Calculated properties

MgHgI4 in P-4m2, -1.5% biaxial strain in the (001) plane; CHGNet 0.3.0+D3(BJ) (machine-learned potential) (remark: without LO-TO splitting); highest-frequency Γ mode without LO–TO splitting 264 cm^-1